Calculated properties

[MVS] SnCoMg₂ (space group P6₃/mmc): N(E) within ~0.2 eV of EF = 0.528 states/eV per atom